DFT results

ωB97X-D3(BJ) gives gaseous V(vinyl)4⁻ (triplet, anion of: tetravinylvanadium) a Hirshfeld charge of the vanadium atom of 0.35 e, a Hirshfeld charge on each vinyl ligand of -0.34 e, a V Hirshfeld spin population of 1.83 and a Hirshfeld spin population on each vinyl ligand of 0.04.
ωB97X-D3(BJ) gives gaseous VO(OEt)3⁺ (doublet, cation of: triethoxooxovanadium) a Hirshfeld charge of the vanadium atom of 0.66 e, a q_Hirshfeld(terminal O on central V) of -0.24 e, a least positive Hirshfeld charge on one ethoxo ligand of 0.06 e, a most positive Hirshfeld charge on one ethoxo ligand of 0.44 e, a V Hirshfeld spin population of -0.03 and a Hirshfeld spin population ρ_spin of the single-atom O substituent on the central V of 0.04.
ωB97X-D3(BJ) predicts that gaseous V(NtBu)H3⁻ (doublet, anion of: (tert-butylimido)trihydridovanadium) has a Hirshfeld charge of the vanadium atom of 0.08 e, a Hirshfeld charge of the tert-butylimido group of -0.42 e, a q_min (Hirshfeld, one terminal H on central V) of -0.24 e, a highest Hirshfeld charge on a terminal H atom bonded to the central V of -0.19 e, a V Hirshfeld spin population of 1.09 and a Hirshfeld spin population on the NtBu ligand of -0.10.
ωB97X-D3(BJ) gives gaseous VCl3(OSiMe3) (name: trichloro(trimethylsiloxo)vanadium) a Hirshfeld charge of the vanadium atom of 0.42 e, a minimum Hirshfeld atomic charge q(Cl) of -0.14 e, a most positive stockholder (Hirshfeld) charge of any Cl atom of -0.12 e, a Hirshfeld charge on the trimethylsiloxo ligand of -0.01 e, a V Hirshfeld spin population of 0.92 and a least positive Hirshfeld spin population of any chlorine atom of 0.01.